Calculated properties

When the Hf2Se(0001) surface in P63/mmc, hexagonal (differently terminated) is calculated with r2SCAN meta-GGA, the surface energy per unit area is 1.86 J m⁻².
When the LiY2Rh3(21-31) surface in R-3m, rhombohedral is calculated with r2SCAN meta-GGA, the surface energy per unit area is 1.49 J m⁻².
We ran r2SCAN+rVV10 on the BaZnO2(11-21) surface in P3121, trigonal (remark: may be polar) and found that its surface energy per unit area is 1.14 J m⁻².
We ran r2SCAN meta-GGA on the (12-1) surface of Nd2MgTiO6 in P21/m (another cut) and found that its surface energy per unit area is 1.32 J m⁻².
We ran DFT (PBE) on the BaLa5Sb3(001) surface in I4/mmm, tetragonal and found that its surface energy per unit area is 0.21 J m⁻².
We ran r2SCAN+rVV10 on the (010) surface of CrB-type CaSi in Cmcm and found that its surface energy per unit area is 0.66 J m⁻².
When the half-Heusler NbRuSb(111) surface in F-43m, cubic is calculated with r2SCAN+rVV10 (remark: may be polar), the surface energy per unit area is 2.23 J m⁻².
When the (041) surface of Ba3NiCu2 in Cmcm (no spin) is calculated with r2SCAN meta-GGA, the surface energy per unit area is 0.31 J m⁻².